Experimentally, unstrained Nb2O5 (B, C2/c) has a refractive index of 2.64 (at 632.8 nm).
Task: estimate the DFT (r2SCAN) result for R-Nb2O5 (sheared by +5.4% between the [010] and [001] axes).
Answer: lowest ω_opt(Γ) (< 0 if imaginary) 124.9 1/cm, average high-frequency dielectric constant 4.717 and directionally averaged long-wavelength refractive index 2.172

Q: What does DFT (PBEsol) give for SnGeSi2O8 (Cmmm)?
A: The lowest ω_opt(Γ) (< 0 if imaginary) is 154.7 1/cm, the average high-frequency dielectric constant is 4.034, the Tr(κL)/3 at room temperature is 26.34 W/m-K, the Tr(κL)/3 at room temperature with zero isotopic mass variance is 27.33 W/m-K and the directionally averaged long-wavelength refractive index is 2.009.

Q: What does SevenNet-l3i5 (machine-learned potential) give for tetragonal Sr2Cu (I4/mmm)?
A: The lowest ω_opt(Γ) (< 0 if imaginary) is 54.70 1/cm.

Q: What does DFT (r2SCAN) give for monoclinic CdY4Se7 (Cm) (lattice fixed to that of MgY4Se7)?
A: The lowest ω_opt(Γ) (< 0 if imaginary) is 45.33 1/cm, the average high-frequency dielectric constant is 7.686 and the directionally averaged long-wavelength refractive index is 2.772.

Q: What does DFT (PBEsol) give for rhombohedral MgLaAg2 (R-3m)?
A: The lowest ω_opt(Γ) (< 0 if imaginary) is 86.76 1/cm.

Task: estimate the DFT (PBEsol) result for ScNbGa (P4/nmm).
Answer: lowest ω_opt(Γ) (< 0 if imaginary) 107.4 1/cm

Q: What does DFT (LDA) give for orthorhombic SnAs3 (Pmm2)?
A: The lowest ω_opt(Γ) (< 0 if imaginary) is -115.0 1/cm.

Q: What does SOGGA11 give for Ni2CuAl (P4/mmm)?
A: The lowest ω_opt(Γ) (< 0 if imaginary) is 158.4 1/cm.

Task: estimate the r²SCAN+D4 result for Rb4OSe (P4/mmm).
Answer: lowest ω_opt(Γ) (< 0 if imaginary) 31.52 1/cm, average high-frequency dielectric constant 3.229 and directionally averaged long-wavelength refractive index 1.797

Task: estimate the DFT (r2SCAN) result for tetragonal Al3W2V (P4/mmm) (lattice fixed to that of Ta3W2V).
Answer: lowest ω_opt(Γ) (< 0 if imaginary) 106.2 1/cm

Q: What does PET-MAD-S 1.6 (machine-learned potential) give for hexagonal KAgF2 (P63/mmc)?
A: The lowest ω_opt(Γ) (< 0 if imaginary) is 32.17 1/cm.

Task: estimate the DFT (r2SCAN) result for BeHg2ZnTe4 (R3m) (+2.4% biaxial strain in the (10-10) plane).
Answer: lowest ω_opt(Γ) (< 0 if imaginary) 18.69 1/cm